Simulation summary

Q: What does transition-state theory on HSE06-D3(BJ)//r2SCAN+rVV10 give for H2 adsorbed on Si(100)-(2×1), with one H on each dimer atom, carrying the product of Mo(PhEt)2 → Mo(PhEt)* + PhEt (with further changes of bonds) (1.18 nm² cell) (remark: not checked against measurements; the precursor's own reaction is doubtful)?
A: The log10 of the first-order rate constant for molecular desorption in s⁻¹ at 450 °C is 13.1.

Q: What does transition-state theory on HSE06-D3(BJ)//r2SCAN+rVV10 give for H2 adsorbed on amorphous WO3 with 4.1 OH per nm² (a model of tungsten's native oxide), carrying the product of Ru(PhEt)(Et-chd) → Ru(PhEt)* + Et-chd (1.46 nm² cell) (remark: not checked against measurements; one patch of a glass that a learned potential made; the precursor's own reaction is doubtful)?
A: The log10 of the first-order rate constant for molecular desorption in s⁻¹ at 150 °C is 12.8, the log10 of the first-order rate constant for molecular desorption in s⁻¹ at 250 °C is 12.9, the log10 of the first-order rate constant for molecular desorption in s⁻¹ at 350 °C is 12.9 and the log10 of the first-order rate constant for molecular desorption in s⁻¹ at 450 °C is 12.9.

Q: What does transition-state theory on r2SCAN+rVV10 give for methoxo(methyl)bis(methylcyclopentadienyl)hafnium adsorbed on α-cristobalite SiO2(101) with 4.9 Si-H per nm² (1.63 nm² cell) (remark: not checked against measurements)?
A: The log10 of the first-order rate constant for molecular desorption in s⁻¹ at 150 °C is 12.3.

Task: estimate the transition-state theory on rev-vdW-DF2//r2SCAN+rVV10 result for tricarbonyl(cycloheptatriene)molybdenum adsorbed on a full inhibitor layer of 3-hexyne (bound by hexyne → C6H9* + ½ H2; 3.4 per nm²), less one molecule per cell, on bare (110) face of tungsten (1.48 nm² periodic slab model) (remark: not checked against measurements; it binds more strongly between the inhibitors; with estimated vibrations).
Answer: log10 of the first-order rate constant for molecular desorption in s⁻¹ at 150 °C 11.9

Task: estimate the transition-state theory on optB88-vdW//r2SCAN+rVV10 result for H2 adsorbed on β-Si3N4(0001) with 6.0 OH and 6.0 NH per nm², carrying the product of Ru(chd)(CO)3 → Ru(chd)(CO)2* + CO (1.50 nm² periodic slab model) (remark: not checked against measurements; the reference surface relaxed to a lower form; the slab has a lower form).
Answer: log10 of the first-order rate constant for molecular desorption in s⁻¹ at 150 °C 12.8, log10 of the first-order rate constant for molecular desorption in s⁻¹ at 250 °C 12.9, log10 of the first-order rate constant for molecular desorption in s⁻¹ at 350 °C 12.9 and log10 of the first-order rate constant for molecular desorption in s⁻¹ at 450 °C 12.8

Q: What does transition-state theory on optB88-vdW//r2SCAN+rVV10 give for HfCl4 adsorbed on a full inhibitor layer of aniline (bound by aniline → C6H6N* + ½ H2; 4.3 per nm²), less one molecule per cell, on bare NiAl(110) surface (0.92 nm² periodic slab model) (remark: not checked against measurements; with estimated vibrations)?
A: The log10 of the first-order rate constant for molecular desorption in s⁻¹ at 350 °C is 11.3.

Q: What does transition-state theory on r2SCAN+rVV10 give for pentakis(dimethylamido)tantalum adsorbed on a full inhibitor layer of aniline (bound by aniline → C6H6N* + ½ H2; 3.9 per nm²) on bare TaN(100) (cubic, distorted) (1.54 nm² periodic slab model) (remark: not checked against measurements; its electronic state is in doubt; the ideal slab's distortion is peculiar to this cell; with estimated vibrations)?
A: The log10 of the first-order rate constant for molecular desorption in s⁻¹ at 150 °C is 12.4.

Q: What does transition-state theory on ωB97M-V//r2SCAN+rVV10 give for MoO2Cl2 adsorbed on a full inhibitor layer of acetic acid (bound by AcOH + OH* → C2H3O2* + H2O; 4.1 per nm²), less one molecule per cell, on amorphous MoO3 with 4.1 OH per nm² (a model of molybdenum's native oxide) (1.46 nm² cell) (remark: not checked against measurements; a structure isn't fully relaxed; one patch of a glass that a learned potential made; the reference layer relaxed to a lower form; with estimated vibrations)?
A: The log10 of the first-order rate constant for molecular desorption in s⁻¹ at 250 °C is 12.2.

Task: estimate the transition-state theory on r2SCAN+rVV10 result for H2 adsorbed on amorphous TiO2 at an OH density of 4.1 per nm² on which Ru(cymene)(chd) has bound as O-Ru(cymene)(chd·H)* by taking H from a surface O-H* (1.46 nm² periodic slab model) (remark: not checked against measurements; one patch of a glass that a learned potential made).
Answer: log10 of the first-order rate constant for molecular desorption in s⁻¹ at 350 °C 13.0 and log10 of the first-order rate constant for molecular desorption in s⁻¹ at 450 °C 13.0

Q: What does transition-state theory on optB88-vdW//r2SCAN+rVV10 give for triethylaluminium adsorbed on a full inhibitor layer of butanethiol (bound by BuSH → C4H9S* + ½ H2; 5.7 per nm²), less one molecule per cell, on bare (0001) face of ruthenium (1.57 nm² periodic slab model) (remark: not checked against measurements; with estimated vibrations)?
A: The log10 of the first-order rate constant for molecular desorption in s⁻¹ at 150 °C is 10.8, the log10 of the first-order rate constant for molecular desorption in s⁻¹ at 250 °C is 12.1 and the log10 of the first-order rate constant for molecular desorption in s⁻¹ at 350 °C is 13.0.

Q: What does transition-state theory on ωB97M-V//r2SCAN+rVV10 give for GeCl4 adsorbed on hydrogen-passivated Si0.5Ge0.5(100)-(2×1) surface with a single H on every dimer atom (1.22 nm² periodic slab model) (remark: not checked against measurements; one random arrangement of the alloy)?
A: The log10 of the first-order rate constant for molecular desorption in s⁻¹ at 150 °C is 11.5, the log10 of the first-order rate constant for molecular desorption in s⁻¹ at 250 °C is 12.4 and the log10 of the first-order rate constant for molecular desorption in s⁻¹ at 350 °C is 12.9.

Q: What does transition-state theory on optB88-vdW//r2SCAN+rVV10 give for H2 adsorbed on a full inhibitor layer of pyridine (bound by pyridine → C5H4N* + ½ H2; 4.6 per nm²) on bare Mo(110) (1.54 nm² cell) (remark: r2SCAN+rVV10 missed its lab check on layers' densities and losses)?
A: The log10 of the first-order rate constant for molecular desorption in s⁻¹ at 150 °C is 12.6, the log10 of the first-order rate constant for molecular desorption in s⁻¹ at 250 °C is 12.6, the log10 of the first-order rate constant for molecular desorption in s⁻¹ at 350 °C is 12.6 and the log10 of the first-order rate constant for molecular desorption in s⁻¹ at 450 °C is 12.6.